PET-OMat-S (machine-learned potential) run on tetragonal IrPd (space group P4/mmm) finished: modulus of rigidity (Hill average) = 117.4 GPa, Hill Young's modulus EH = 304.4 GPa, c11 = 411.3 GPa, c12 = 152.8 GPa, c13 = 196.8 GPa, c33 = 331.8 GPa
PET-OMAD-S (machine-learned potential) run on monoclinic In3YSb2Te6 (space group Cm) finished: heat of formation = -0.38 eV atom⁻¹